Calculated properties

rutile SnO2 in P42/mnm, vacancy of O next to a vacancy of O, charge +2 | r²SCAN (remark: such values missed their lab check, which had only other elements) | initial-state Sn 3d binding-energy shift from the perfect crystal (mean over 2 atoms 1.6 Å from the defect's centre): 1.20 eV | initial-state Sn 3d binding-energy shift from the perfect crystal (mean over 2 atoms 3.6 Å from the defect's centre): 1.08 eV